PET-OMat-S (machine-learned potential) gives AlFe₂ (I4/mmm) a lowest optical phonon at the zone centre (negative if imaginary) of 232.8 cm⁻¹.
GGA-PBEsol gives BaCaAs2 (P-6m2) a lowest optical phonon at the zone centre (negative if imaginary) of 98.51 cm⁻¹.
PET-MAD-S 1.6+D3(BJ) (machine-learned potential) gives Ag₄NaCl₅ (I4/mmm) a lowest optical phonon at the zone centre (negative if imaginary) of 10.95 cm⁻¹.
GGA-PBEsol gives Bi₄Rh₂Mg (R3̄m) a lowest optical phonon at the zone centre (negative if imaginary) of 48.99 cm⁻¹.
r²SCAN predicts that NiCo₂Nb (R3̄m) (remark: doubtful) has a lowest optical phonon at the zone centre (negative if imaginary) of 126.9 cm⁻¹.
PET-OMat-S (machine-learned potential) predicts that Ti5Pt4Pd (P4/mmm) has a lowest optical phonon at the zone centre (negative if imaginary) of 41.87 cm⁻¹.
PET-MAD-S 1.6 (machine-learned potential) predicts that RuNb₂Si₂ (P4/mbm) has a lowest optical phonon at the zone centre (negative if imaginary) of 101.4 cm⁻¹.
r²SCAN predicts that Mn2Fe5Co (P3m1) has a lowest optical phonon at the zone centre (negative if imaginary) of 83.64 cm⁻¹.
PET-OMat-S (machine-learned potential) gives Ga₂Cu₃Mg (P6₃/mmc) a lowest optical phonon at the zone centre (negative if imaginary) of 40.29 cm⁻¹.
MACE-MPA-0 (machine-learned potential) predicts that SnMg₂SiAs₄ (I4̄) has a lowest optical phonon at the zone centre (negative if imaginary) of 65.27 cm⁻¹.
PET-MAD-S 1.6 (machine-learned potential) gives ZnPtSr (P4/nmm) a lowest optical phonon at the zone centre (negative if imaginary) of 70.20 cm⁻¹.
GGA-PBEsol predicts that SnAgMg (I4/mmm) has a lowest optical phonon at the zone centre (negative if imaginary) of 40.26 cm⁻¹.
GGA-PBEsol gives Co₈W (I4/mmm) a lowest optical phonon at the zone centre (negative if imaginary) of 138.9 cm⁻¹.
PET-OMAD-S (machine-learned potential) gives BaAu2SnSb (I-4m2) a lowest optical phonon at the zone centre (negative if imaginary) of 44.81 cm⁻¹.
GGA-PBEsol gives Pt₂CoZr (I4/mmm) a lowest optical phonon at the zone centre (negative if imaginary) of 107.0 cm⁻¹.
PET-MAD-S 1.6 (machine-learned potential) gives Ga₂AuPt₂ (P4/mbm) a lowest optical phonon at the zone centre (negative if imaginary) of 20.98 cm⁻¹.